Computed values

crystal, space group, functional, remark, result
InAlO2, Cm, LAK, doubtful: it includes the strain energy of another functional's geometry, formation energy -2.3 eV per atom
In2Pu, No. 227, hybrid DFT (HSE06), -, volume 26 Å³ per atom